Relaxed structures from a DFT study of Mg on Ga's site next to interstitial H in GaAs (F-43m)

They can include metastable forms, forms that only their symmetry keeps from distorting, and reference structures, such as a clean host or a free molecule. Many lattices were held, and may come from another functional. Learned potentials proposed many of the starting structures, and made any amorphous part.

A supercell with the defect (108 As, 107 Ga, 1 H and 1 Mg atoms), relaxed in r2SCAN:
217
Lattice="0 0 -17.0037 17.0042 0 0 0 -17.0043 0" pbc="T T T"
Ga 11.34 -17.002 -17
Ga 2.861 -14.133 -16.992
Ga 17.002 -11.341 -17
Ga 2.835 -8.505 -17.002
Ga 14.132 -2.861 -16.992
Ga 8.505 -2.835 -17.002
Ga 2.86 -2.86 -16.923
Mg 16.743 -16.743 -16.661
As 7.086 -15.585 -15.586
As 12.767 -15.592 -15.589
As 9.92 -12.753 -15.586
As 15.592 -12.767 -15.589
As 4.281 -12.726 -15.586
As 1.417 -9.92 -15.586
As 7.093 -9.911 -15.584
As 12.753 -9.92 -15.585
As 4.249 -7.083 -15.587
As 9.911 -7.093 -15.584
As 15.585 -7.086 -15.586
As 1.392 -4.257 -15.563
As 12.726 -4.281 -15.586
As 7.083 -4.249 -15.587
As 4.257 -1.392 -15.563
As 9.92 -1.417 -15.586
As 1.538 -15.498 -15.496
As 15.498 -1.538 -15.496
Ga 5.673 -14.166 -14.165
Ga 11.345 -14.177 -14.176
Ga 2.84 -11.331 -14.168
Ga 8.506 -11.336 -14.168
Ga 14.177 -11.345 -14.176
Ga 0 -8.504 -14.169
Ga 5.67 -8.499 -14.169
Ga 11.336 -8.506 -14.168
Ga 2.834 -5.671 -14.163
Ga 8.499 -5.67 -14.169
Ga 14.166 -5.673 -14.165
Ga 5.672 -2.834 -14.163
Ga 11.331 -2.84 -14.168
Ga 8.504 0 -14.169
Ga 2.861 -16.978 -14.115
Ga 0.043 -14.14 -14.139
Ga 16.977 -2.861 -14.115
Ga 14.14 -0.043 -14.139
As 9.92 -15.585 -12.754
As 15.592 -15.592 -12.769
As 12.756 -12.756 -12.756
As 7.089 -12.749 -12.751
As 4.255 -9.915 -12.753
As 9.921 -9.921 -12.751
As 15.585 -9.92 -12.754
As 7.085 -7.085 -12.752
As 12.749 -7.089 -12.751
As 9.915 -4.255 -12.753
As 4.25 -4.25 -12.751
As 4.285 -15.578 -12.714
As 1.425 -12.719 -12.72
As 1.415 -7.088 -12.749
As 15.578 -4.285 -12.714
As 1.416 -1.416 -12.747
As 7.088 -1.415 -12.749
As 12.719 -1.425 -12.72
Ga 5.69 -17.002 -11.314
Ga 17 -17 -11.337
Ga 2.84 -14.162 -11.325
Ga 8.507 -14.167 -11.337
Ga 14.178 -14.178 -11.347
Ga -0.001 -11.319 -11.319
Ga 5.671 -11.333 -11.336
Ga 11.34 -11.34 -11.338
Ga 2.837 -8.503 -11.336
Ga 8.503 -8.503 -11.336
Ga 14.167 -8.507 -11.337
Ga 5.669 -5.669 -11.337
Ga 11.333 -5.671 -11.336
Ga 17.002 -5.69 -11.314
Ga 2.832 -2.832 -11.333
Ga 8.503 -2.837 -11.336
Ga 14.162 -2.84 -11.325
Ga 11.319 0.001 -11.319
As 1.417 -15.585 -9.919
As 7.098 -15.582 -9.909
As 12.754 -15.586 -9.922
As 9.922 -12.752 -9.92
As 15.586 -12.754 -9.922
As 4.256 -12.745 -9.914
As 1.421 -9.913 -9.914
As 7.087 -9.918 -9.919
As 12.752 -9.922 -9.92
As 4.254 -7.086 -9.921
As 9.918 -7.087 -9.919
As 15.581 -7.098 -9.909
As 1.417 -4.255 -9.918
As 7.086 -4.254 -9.921
As 12.745 -4.256 -9.914
As 4.255 -1.417 -9.918
As 9.912 -1.421 -9.914
As 15.585 -1.417 -9.919
Ga 2.838 -17.001 -8.507
Ga 8.511 -17.002 -8.503
Ga 0 -14.168 -8.504
Ga 5.673 -14.164 -8.502
Ga 11.34 -14.169 -8.505
Ga 2.838 -11.331 -8.5
Ga 8.505 -11.336 -8.503
Ga 14.169 -11.34 -8.505
Ga 5.67 -8.502 -8.502
Ga 11.336 -8.505 -8.503
Ga 17.002 -8.511 -8.503
Ga 2.837 -5.672 -8.507
Ga 8.502 -5.67 -8.502
Ga 14.164 -5.673 -8.502
Ga 5.672 -2.837 -8.507
Ga 11.331 -2.838 -8.5
Ga 17.001 -2.838 -8.507
Ga 14.168 0 -8.504
As 4.254 -15.583 -7.09
As 9.918 -15.583 -7.09
As 15.586 -15.586 -7.087
As 12.753 -12.753 -7.086
As 1.417 -12.748 -7.089
As 7.087 -12.75 -7.084
As 4.253 -9.916 -7.082
As 9.919 -9.919 -7.086
As 15.583 -9.918 -7.09
As 1.422 -7.1 -7.1
As 7.086 -7.086 -7.085
As 12.75 -7.087 -7.084
As 4.257 -4.257 -7.094
As 9.916 -4.253 -7.082
As 15.583 -4.254 -7.09
As 1.417 -1.417 -7.094
As 7.1 -1.422 -7.1
As 12.748 -1.417 -7.089
Ga 5.702 -16.996 -5.703
Ga 2.836 -14.163 -5.675
Ga 8.506 -14.166 -5.671
Ga 14.169 -14.169 -5.668
Ga -0.001 -11.325 -5.678
Ga 5.67 -11.334 -5.668
Ga 11.337 -11.337 -5.67
Ga 2.835 -8.503 -5.666
Ga 8.503 -8.503 -5.669
Ga 14.166 -8.506 -5.671
Ga 5.67 -5.67 -5.669
Ga 11.334 -5.67 -5.668
Ga 16.996 -5.702 -5.703
Ga 2.838 -2.838 -5.692
Ga 8.502 -2.835 -5.666
Ga 14.163 -2.836 -5.675
Ga 0.002 -0.002 -5.678
Ga 11.325 0.001 -5.678
As 1.409 -15.575 -4.262
As 7.091 -15.584 -4.255
As 12.736 -15.587 -4.269
As 4.252 -12.751 -4.252
As 9.918 -12.75 -4.253
As 15.587 -12.735 -4.269
As 1.418 -9.919 -4.252
As 7.085 -9.918 -4.251
As 12.75 -9.918 -4.253
As 4.254 -7.084 -4.25
As 9.917 -7.085 -4.251
As 15.584 -7.091 -4.255
As 1.427 -4.302 -4.307
As 7.084 -4.254 -4.25
As 12.751 -4.252 -4.252
As 4.302 -1.427 -4.307
As 9.919 -1.418 -4.253
As 15.575 -1.409 -4.261
Ga 2.928 -16.964 -2.941
Ga 16.964 -2.928 -2.941
Ga 8.507 -17.002 -2.836
Ga 14.146 -16.988 -2.843
Ga 5.675 -14.165 -2.838
Ga 11.334 -14.168 -2.837
Ga 16.988 -14.146 -2.844
Ga 2.834 -11.336 -2.832
Ga 8.503 -11.334 -2.836
Ga 14.168 -11.334 -2.837
Ga 5.669 -8.502 -2.834
Ga 11.334 -8.503 -2.836
Ga 17.002 -8.507 -2.836
Ga 2.832 -5.677 -2.833
Ga 8.502 -5.669 -2.834
Ga 14.165 -5.675 -2.837
Ga 5.677 -2.832 -2.833
Ga 11.335 -2.834 -2.832
As 1.613 -1.613 -1.67
As 15.528 -15.528 -1.49
As 4.255 -15.579 -1.417
As 9.921 -15.587 -1.416
As 1.418 -12.751 -1.417
As 7.089 -12.749 -1.418
As 12.724 -12.724 -1.421
As 4.253 -9.918 -1.418
As 9.908 -9.908 -1.419
As 15.587 -9.921 -1.416
As 1.416 -7.089 -1.417
As 7.08 -7.08 -1.418
As 12.749 -7.089 -1.418
As 9.917 -4.253 -1.418
As 15.579 -4.255 -1.417
As 4.244 -4.244 -1.414
As 7.089 -1.416 -1.417
As 12.751 -1.418 -1.417
H 0.606 -0.605 -1.154
Ga 5.674 -17.001 -0.005
Ga 8.505 -14.168 0
Ga 14.147 -14.147 -0.037
Ga 5.686 -11.319 0
Ga 11.319 -11.319 0.001
Ga 8.495 -8.495 0
Ga 14.168 -8.505 0
Ga 5.667 -5.667 0.001
Ga 11.319 -5.686 0
Ga 17.001 -5.674 -0.004
